Simulation summary

the gas-phase reaction TaEt5 + HF → TaEt4F + C2H6 by CCSD(T)//PBE0-D3(BJ) → reaction enthalpy at 298 K -213.2 kJ/mol
bare Cu(111) surface, inhibitor layer of 1,3-diisopropylimidazol-2-ylidene (bound by IiPr → IiPr*), 1.48 nm² supercell, coverage of 0.7 molecules/nm² by r2SCAN+rVV10 → fractional coverage based on van der Waals radii 0.36, diameter of the largest pinhole in the layer 7.1 Å, average elevation of the molecules' outermost atoms above the surface 5.4 Å
diamond cubic Si (space group Fd-3m), As on Si's site next to interstitial O, in its lowest form at each charge by DD-r2SCAN → charge-state +1 relaxation volume, Fermi level pinned to the valence band edge 14.0 Å^3, relaxation volume (charge state +1, electron reservoir at the CBM) 11.3 Å^3, biaxial strain coefficient of the formation energy ((001) plane, tensile strain positive) in charge state +1, Fermi energy at the valence-band maximum -110 meV/%, dE_f/dε for uniaxial stress ∥ [110] (ε > 0 in tension, q = +1, EF = E_VBM, min. over orientations) -106 meV/%, formation energy change per unit tensile strain under [110] uniaxial stress, highest value over orientations, q = +1, EF at the valence band maximum 3 meV/%
monoclinic Ga2O3, point defect Pb_Ga, 4i site, CN = 6 (O), mean d = 2.00 Å by r2SCAN with HSE06 band edges (remark: a charge may not be stable; such peaks were too low in GaN; this method missed its lab check on levels) → emission peak energy for radiative hole capture in charge state 0 2.14 eV
α-quartz SiO2 (space group P3221), Cr on Si's site, net spin 2 μB at charge 0 and 3 μB at charge -1 by r²SCAN (remark: such energies were too low in their lab check) → vertical emission energy for radiative electron capture at charge state 0 0.91 eV, vertical optical ionization energy, electron to the conduction band, initial charge state -1 3.91 eV, vertical PL energy, valence band hole captured by the defect at q = -1 2.69 eV, vertical photoionization energy for hole emission from charge state 0 5.69 eV
benzaldehyde adsorbed on W(110), with half a layer of O in threefold hollows (2×1), coverage 0.88 per nm², intact by r2SCAN+rVV10 (remark: not checked against measurements) → adsorbate binding energy Eb (more negative = stronger binding) -1.90 eV
Ge in place of one Al atom 2.1 Å below the Al/Ru-terminated RuAl(110) surface by r2SCAN+rVV10 on rescaled rev-vdW-DF2 geometries (remark: the same calculation in rev-vdW-DF2 missed its lab check on pure metals; the slab may have a lower magnetic state) → energy to replace one aluminum atom with germanium using the elemental solids as reservoirs 0.52 eV, impurity segregation energy, E(this site) − E(same site type 4.2 Å deep) 0.05 eV
the gas-phase ion-pair formation e⁻ + CHBrI2 → CHBrI⁺ + I⁻ + e⁻ by PBE0-D3(BJ)//ωB97X-D3(BJ) (remark: not checked against measurements) → thermochemical threshold at 0 K 6.85 eV
short-circuited Al(110)/Hf0.5Zr0.5O2(001)/Al(110) capacitor with a polar Pca2_1 film, 8 cation layers, ordered cation arrangement, fcc aluminum pseudomorphic to the film, single ferroelectric domain, abrupt junctions, P relative to centrosymmetric cubic fluorite by LDA on r2SCAN+rVV10 geometries (remark: not checked against measurements; the electrode is strained by up to 6.9%; an electrode reconstructed) → normal component of the electric field within the film (negative if directed against the polarisation) 1.8 MV/cm
amorphous InGaZnO_x (In/Ga/Zn molar ratio 2/1/2), In atom (neighbours O at 2.06, 2.15, 2.19, 2.19, 2.33 and 2.60 Å; nearest metal Ga at 3.02 Å; 4.52 Å from the defect) at an O vacancy (charge +1; the missing O was bonded to 3 In and 1 Ga; nearest metals Ga at 1.8 Å, In at 2.4 Å, In at 2.4 Å, In at 2.5 Å and Ga at 3.6 Å) by r²SCAN (remark: a learned potential made the glass; this form is never the stable one in HSE06) → s contribution to the local spin moment in the PAW sphere 0.003 electrons, spin-up minus spin-down p occupancy of the atom's PAW sphere 0.000 electrons, d contribution to the atomic spin moment inside the PAW sphere 0.000 electrons
amorphous InGaZnO4 (cooled at 3 K/ps), Ga atom (bonded to 4 O; 3.52 Å from the defect) at an O vacancy holding two H (charge +2; as one H on metal and a hydroxyl; the missing O was bonded to 2 In and 1 Zn; nearest metals In at 2.1 Å, Zn at 2.1 Å, In at 2.2 Å, Ga at 2.9 Å and Zn at 3.4 Å) by LAK on r2SCAN geometries (remark: such values missed their lab check; a learned potential made the glass) → ⁷¹Ga quadrupole coupling C_Q (eQV_zz/h) 18.9 MHz
W in place of one Si atom 2.5 Å below the Si-terminated tetragonal WSi2(112) surface by rev-vdW-DF2 (remark: this method missed its lab check on pure metals) → energy to replace one silicon atom with tungsten using the elemental solids as reservoirs 1.97 eV, impurity segregation energy, E(this site) − E(same site type 4.4 Å deep) -0.33 eV
amorphous Si3N4, surface groups: 4.3 NH2/nm² + 4.3 NH/nm², ethanethiol adsorbed, cell footprint 1.16 nm² by ωB97M-V//r2SCAN+rVV10 (remark: not checked against measurements; one patch of a glass that a learned potential made; the slab has a lower form) → adsorption energy for molecular (undissociated) adsorption, negative if favorable -0.64 eV
2H-WSe2 (space group P63/mmc) doped with 2.0×10²¹ cm⁻³ phosphorus occupying 6.25% of the selenium sites, layered bulk, periodic dopants (q = 0), undoped r2SCAN+rVV10 cell, w/o SOC by r2SCAN on r2SCAN+rVV10 geometries (remark: the same calculation in HSE06 missed its lab check; the sampled k-points may miss some valleys) → m*_opt (undoped host + jellium, same hole concentration) 0.911 m0, bare plasma frequency ωp of the pristine host at equal hole density in a uniform neutralising background 1.75 eV
bare AlN(10-10), F atom (bonded to W; F-W 1.82 Å; one of 2 alike) of intact adsorbed WF6, coverage 1.08 per nm² by HSE06 ΔSCF on r2SCAN+rVV10 geometries (remark: not checked against measurements; partly dissociated, with a bond stretched by over 18%; at best metastable, as a reacted form is lower; less sure, as electrons probably drifted into a level that the hole pulls down) → F 1s core-level shift (CLS) from the line of F bound to W in gas-phase WF6 -2.38 eV
the aqueous oxidation of the Ge-Ge bond of GeH2(GeH3)-GeH3 (a cluster model of germanium) by H2O2 with NH3, 3 further explicit waters, etchant at 1 mol/L, its parts already together, one-step oxidation by LC-ωPBE-D3(BJ)/SMD//B3LYP-D4 (remark: this method missed its lab check; ωB97M-V's barriers for Ge and SiGe are far above those from measured etch rates) → overall free-energy barrier ΔG‡ (25 °C, largest climb from the reactants or any earlier minimum) 172.6 kJ/mol, decadic logarithm of the Eyring–Polanyi rate per bond in s⁻¹ at 25 °C with the pre-formed etchant complex at 1 mol dm⁻³ -17.4
P at the (21-31) twin boundary in hcp Ru, 1.07 solute atoms per nm² by GGA-PBEsol (remark: the same calculation in r2SCAN missed its lab check) → strongest-binding-site segregation energy, relative to the most stable site in bulk Ru (negative if bound) -2.02 eV
SiO2/GaN (polar faces), Ga atom (bonded to 3 N at 1.89 to 2.00 Å and 1 O at 2.01 Å; 2.2 Å from the defect's centre; 0.4 Å into the GaN from the interface at the N face (000-1) of GaN) at interstitial H (charge +1; 2.5 Å into the GaN from the interface at the N face (000-1) of GaN) in a stack by PBEsol ΔSCF on HSE06 geometries (remark: atoms' shifts narrowly missed their lab check; one small model of the interface) → EB(Ga 2p, with defect) − EB(Ga 2p, same atom without defect) 1.01 eV, initial-state component of the Ga 2p CLS vs. the same atom in the defect-free cell 0.94 eV, Ga 2p chemical shift due to final-state effects, relative to the same atom in the defect-free system 0.07 eV
reaction Me-amd* → CH3NC(CH3)NCH2* + H* on Ir(111), Me-amd: N,N'-dimethylacetamidinate by harmonic transition-state theory on rev-vdW-DF2 (remark: this method missed its lab check on barriers) → log10 of the forward rate constant in s⁻¹ at 200 °C 7.0, log10 of the forward rate constant in s⁻¹ at 300 °C 8.0, log10 of the forward rate constant in s⁻¹ at 400 °C 8.8, log10 of the reverse rate constant in s⁻¹ at 300 °C, per site at unit coverages 4.0
the gas-phase abstraction Ru(CH2CHCHCH2)(PhEt) + CH3 → Ru(cyclo[C(CHCH3)CHCHCHCHCH])(CH2CHCHCH2) + CH4, PhEt: ethylbenzene by PW6B95-D3(BJ)//ωB97X-D3(BJ) (remark: the same calculation in ωB97M-V missed its lab check on transition metals' reaction enthalpies) → enthalpy of reaction at 298 K -75.4 kJ/mol
Mo(110)-(2×1) with 0.5 ML of O in threefold hollow sites, surface Mo atom (bonded to O, H and 10 Mo; 1.2 Å below the adsorbate-free surface's top heavy atom; one of 5 alike) beside reacted trisilylamine (split into H6NSi3 (on Mo and O) and 3 × H (on Mo)), adsorbed at a surface density of 0.89 × 10¹⁴ per cm² by RPBE ΔSCF on r2SCAN+rVV10 geometries (remark: its lab check passed, but had no case like this; other products may be lower) → EB(Mo 3d5/2) (EF = 0, calibrated to one experimental line) 227.97 eV, XPS chemical shift of Mo 3d5/2 from the substrate component 0.08 eV
a-Ta2O5 slab with 4.7 surface OH per nm², reaction Ru(chd)(CO)3 → Ru(chd)(CO)2* + CO (Ru(chd)(CO)3 = tricarbonyl(1,3-cyclohexadiene)ruthenium), cell footprint 1.27 nm² by r2SCAN+rVV10 (remark: one patch of a glass that a learned potential made; the slab has a lower form) → length of the new Ru-O bond in the product 2.24 Å
ilmenite phase of SrSnO3, at zero stress by HSE06 on r2SCAN+rVV10 geometries (remark: not checked against measurements; the ilmenite-type cell's phonons weren't tested) → excess energy over the perovskite form 222.1 meV per formula unit
a-SiCN:H with 39 at.% H (modeled as Si36N22C28H54), reaction Si-H + H2 → Si-H + H2 of one molecule with one Si-H bond, reaction at Si having 1 Si–H, 1 Si–N and 2 Si–C bonds, cleaving a representative 1.49 Å bond to H that is coordinated to 1 Si by transition-state theory on r2SCAN+rVV10 (remark: not checked against measurements; the glass is a bond-switching model; other bonds change too; no tunnelling or back reaction) → base-10 logarithm of the ZPE-inclusive rate prefactor in s⁻¹ at 25 °C 12.8, log₁₀ k (k in s⁻¹, from the reactant complex, 400 °C) -6.0, log₁₀ of the pseudo-first-order rate constant per bond in s⁻¹, in equilibrium with gas at 1 bar and 400 °C -11.9, base-10 logarithm of the ZPE-inclusive rate prefactor in s⁻¹ at 400 °C 12.3, log₁₀ k (k in s⁻¹, from the reactant complex, 900 °C) 1.6, log₁₀ of the pseudo-first-order rate constant per bond in s⁻¹, in equilibrium with gas at 1 bar and 900 °C -3.9